DFT results

- WCrSi4C6 (space group P3m1), +2.4% biaxial strain in the (0001) plane: PBEsol unit-cell parameter a 3.164 Å, unit-cell parameter c 15.64 Å, crystallographic density Dx 5.147 g/cm3, average nearest-neighbor distance 1.927 Å, d_min(Si–first shell) 1.906 Å, maximum first-shell Si–neighbour separation r_max 1.940 Å
- tetragonal BaPbO2 (space group P4/mmm): PBEsol K0 88 GPa
- trigonal Nb4Ta3Mo2 (space group P-3m1): PBEsol (remark: doubtful) near-Fermi-level density of states (DOS, window half-width ≈ 0.2 eV) 0.982 states/eV per atom
- rhombohedral In2PbFeCl6 (space group R-3): PBEsol+SOC highest spin moment of any atom 3.447 Bohr magnetons, maximum on-site orbital magnetic moment (absolute value) 0.259 Bohr magnetons